Computed values

Formula & Space group & Functional & Remark & Result \\
\hline
VO2F & P1 & r2SCAN & - & volume 12.1 Å³/atom \\
TiTaB & #63 & r2SCAN & - & unscreened plasma energy of free electrons 4.30 eV; least unscreened plasma energy over polarisations 3.09 eV; lowest plasmon 20.96 eV; sunlight absorbed by an opaque piece 48 %; daylight through a 10 nm film 26 %; width of hyperbolic range 0.00 eV \\
CsPbHoCl6 & #149 & HSE06 & 4f levels left out & computed band gap 5.56 eV \\
ordered Hf2.5Zr0.5Ru2 & #123 & r2SCAN & - & mean interband ε2 from 800 to 2500 nm 36 \\
Ti6OS2 & #12 & r2SCAN & - & unscreened plasma energy of free electrons 2.26 eV; lowest plasmon 19.96 eV; plasmonic quality −ε1/ε2 at 633 nm 0.05; sunlight absorbed by an opaque piece 40 %; daylight through a 10 nm film 20 %; width of hyperbolic range 0.00 eV \\
Hg2Ga2I7 & P1 & r2SCAN+rVV10 & - & states at the Fermi level per eV per atom of its element (Hg 5d) 0.009; states at the Fermi level per eV per atom of its element (Ga 4s) 0.030; states at the Fermi level per eV per atom of its element (Ga 4p) 0.027; states at the Fermi level per eV per atom of its element (I 5p) 0.10 \\
Mg4AuBi & #123 & HSE06 & - & computed band gap with spin-orbit coupling 0.00 eV \\
Hf2Pt2CuZn & #72 & r2SCAN & - & interband ε2 (3 eV) 15; interband ε2 (5 eV) 9.9 \\
Cs2KMoF6 & #225 & r2SCAN+U & - & effective density of valence states at 300 K 3.6e+21 per cm³; distance to the next valence band of its spin 0.00 eV \\
Tl2Sn3S6 & #12 & r2SCAN+rVV10 & - & volume 25.7 Å³/atom \\
ScMg2CSb & #123 & r2SCAN & - & shear modulus 73.5 GPa; Young's modulus 173 GPa; Poisson ratio 0.18; density 4.26 g/cm³; hydrostatic bulk modulus 88.5 GPa; universal anisotropy index 0.04 \\
Np2Cl8F & #2 & r2SCAN+rVV10 & - & elastic constant (C44) 15.7 GPa; elastic constant (C55) 8.0 GPa; elastic constant (C66) 3.9 GPa; elastic constant (C14) -0.9 GPa; elastic constant (C15) 1.3 GPa; elastic constant (C16) -0.7 GPa \\